formula & case & observed & theory & remark & result \\
\hline
a-Al$_{2}$O$_{3}$ covered by AlTi & - & - & r2SCAN & a learned potential made the glass; this method failed a lab check: effective work function on HfO₂ & effective work function 3.757 eV \\
Ni(111) on TiSi2(001) (C49 structure) & - & - & r2SCAN+rVV10 & - & interface distance d$_{int}$ 1.85 Å \\
NiAl(110) deposited on WB(110) & - & - & r2SCAN+rVV10 & - & interface separation energy 3.29 J m⁻²; min(W$_{sep}$, 2γ_metal) 3.29 J m⁻²; equilibrium wetting angle θ$_{eq}$ 50 degrees; interface distance d$_{int}$ 1.53 Å \\
Ag$_{3}$Sn deposited on 3C-SiC(110) & - & - & r2SCAN with HSE06 band edges & this method failed its lab check & n-type Schottky barrier 0.60 eV; p-type Schottky barrier 1.62 eV \\
In2Se3-oct on GeSe & - & - & r2SCAN+rVV10 with HSE06 band edges & unreliable, as it has next to no gap; this method failed a lab check: barrier for holes & valence band offset of GeSe with respect to In$_{2}$Se$_{3}$-oct 1.247 eV \\
TiW(100) (Fd$\bar{3}$m) [bcc (100)] on CoSi(100) (P2$_{1}$3) & - & - & r2SCAN+rVV10 & - & work of separation per unit area 4.73 J m⁻²; shortest nearest-neighbour distance across the interface 2.45 Å; Φ(TiW) − Φ(CoSi) -0.59 eV \\
Pm-3m YZn(110) on Pnma CaSc2O4(101) & - & - & r2SCAN+rVV10 & - & shortest nearest-neighbour distance across the interface 2.06 Å; interfacial dipole shift 1.12 eV \\
ZrAl$_{3}$(001) (I4/mmm) on CaF$_{2}$(111) (Fm$\bar{3}$m) & - & - & r2SCAN+rVV10 & this method failed a lab check: work of separation & work of separation per unit area 0.49 J m⁻² \\
Hf(10$\bar{1}$1) (P6$_{3}$/mmc) on Si$_{3}$N$_{4}$(10$\bar{1}$0) (P31c) & - & - & r2SCAN+rVV10 with HSE06 band edges & this method failed a lab check: a barrier's change between two metals on one substrate & n-type Schottky barrier 3.75 eV; p-type Schottky barrier 2.39 eV \\
CuSe$_{2}$(010) (Pnnm) on Mg$_{2}$Ge(110) (Fm$\bar{3}$m) & - & - & r2SCAN+rVV10 & this method failed a lab check: work of separation & work of separation per unit area 2.25 J m⁻² \\
W$_{5}$Si$_{3}$(110) (I4/mcm) on SnSe$_{2}$(0001) (P$\bar{3}$m1) & - & - & r2SCAN+rVV10 with HSE06 band edges & this method failed a lab check: a barrier's change between two metals on one substrate & n-type Schottky barrier 0.41 eV; p-type Schottky barrier 0.86 eV \\
MoSi2N4 on Mo0.5W0.5Se2 & - & - & r2SCAN+rVV10 & - & binding energy E$_{b}$ 19.06 meV/Å^2; vertical distance between the layers 3.397 Å; dipole-induced potential step at the interface -0.139 eV \\
Al(111) on MoO2(−101) (tugarinovite structure) & - & - & r2SCAN+rVV10 & this method failed its lab check & interface separation energy 1.73 J m⁻²; min(W$_{sep}$, 2γ_metal) 1.73 J m⁻²; equilibrium wetting angle θ$_{eq}$ 47 degrees \\
In(101) deposited on polar orthorhombic hafnia-structured HfO$_{2}$(210) & - & - & r2SCAN+rVV10 & - & interface distance d$_{int}$ 2.10 Å \\
F-43m AgI(100) on P3121 Te(10-10) & - & - & r2SCAN+rVV10 & - & work of separation per unit area 0.28 J m⁻²; shortest nearest-neighbour distance across the interface 2.76 Å; interfacial dipole shift 1.35 eV \\
Tl(0001) deposited on Sn-ended Zr$_{2}$SnC(0001) & - & - & r2SCAN+rVV10 & - & interface separation energy 1.39 J m⁻²; min(W$_{sep}$, 2γ_metal) 0.94 J m⁻²; equilibrium wetting angle θ$_{eq}$ 0 degrees; interface distance d$_{int}$ 2.91 Å \\
Ag(001) deposited on polar orthorhombic hafnia-structured ZrO$_{2}$(210) & - & Ag on ZrO2: work of adhesion 0.43 J/m² (liquid metal) & r2SCAN+rVV10 & this method failed a lab check: a work of adhesion's change between two substrates & interface separation energy 0.86 J m⁻²; min(W$_{sep}$, 2γ_metal) 0.86 J m⁻²; equilibrium wetting angle θ$_{eq}$ 110 degrees \\
Sc on AlGaAs2(001) & - & - & r2SCAN & - & γ$_{int}$ -2.66 J m⁻² \\
BaCO$_{3}$(001) (Pnma) covered by ZrO$_{2}$(111) (Fm$\bar{3}$m) & - & - & r2SCAN+rVV10 with HSE06 band edges & - & valence band offset of ZrO$_{2}$ with respect to BaCO$_{3}$ -1.81 eV; conduction band offset of ZrO$_{2}$ with respect to BaCO$_{3}$ -3.08 eV \\
H as an interstitial at the interface of Al0.25Ga0.75N on GaN(0001) & 2.85×10¹⁴ per cm² & - & r2SCAN & - & energy of segregation to the interface from within GaN 0.00 eV; energy of segregation to the interface from within Al$_{0.25}$Ga$_{0.75}$N 0.02 eV; energy of partitioning from GaN into Al$_{0.25}$Ga$_{0.75}$N -0.02 eV; shift of the VBO and CBO (Al$_{0.25}$Ga$_{0.75}$N − GaN) -0.08 eV \\
I4/mmm Ba2ZrS4(110) on P63/mmc MoSe2(0001) & - & - & r2SCAN+rVV10 & - & work of separation per unit area 0.23 J m⁻²; shortest nearest-neighbour distance across the interface 3.13 Å; interfacial dipole shift -0.03 eV \\
PdAs$_{2}$(111) (Pa$\bar{3}$) on Li$_{2}$Se(111) (Fm$\bar{3}$m) & - & - & r2SCAN+rVV10 & - & shortest nearest-neighbour distance across the interface 2.53 Å; interfacial dipole shift 1.61 eV \\
LiGa(110) (Fd$\bar{3}$m) on ScVO$_{4}$(100) (I4$_{1}$/amd) & - & - & r2SCAN+rVV10 & - & shortest nearest-neighbour distance across the interface 1.85 Å; interfacial dipole shift -0.86 eV \\
ZrC deposited on H-terminated diamond(110) & - & - & r2SCAN with HSE06 band edges & this method failed its lab check & n-type Schottky barrier 4.88 eV; p-type Schottky barrier 0.42 eV \\